{"compound": "α-cristobalite SiO2(101) with 4.9 single silanols per nm²", "system": "band of the symmetric Si-C stretch of CH3 bonded to Si (mixed with the symmetric Si-O stretch of O bonded to two Si; one mode per cell) at the reacting site before the step O-SiMe3* + HfCl4 → O-HfCl3* + SiMe3Cl (earlier: SiMe3(NMe2) binds at O-H and loses NMe2 as HNMe2), 1.6 nm² cell", "method": "DFT-PBEsol", "remark": "not checked against measurements; less sure, as it couples to atoms that were held", "infrared intensity per cell for polarization perpendicular to the surface [km/mol]": 5.0}